Simulation summary

Compound  Symmetry  Case  Theory  Remark  Electronic density of states near the Fermi level (within about 0.2 eV) [states/eV per atom]
(010)-oriented Ga1 Ir1 La1 Y1 surface  Amm2  8.3 Å slab  BEEF-vdW  -  0.946
Hf1 Sb1 Ti2  -  thin film exposing the (001) face, slab thickness of about 8 Å, indexed in the ordered cell, Ti atoms nearest the surface replaced with Ta  GGA-PBEsol  -  1.048
(110)-oriented Co2 Sn1 Zr2 surface  Cmmm  7.4 Å slab  r²SCAN  -  0.719
PdIn  P213  (001) surface, 5.2 Å film  LDA  doubtful  0.567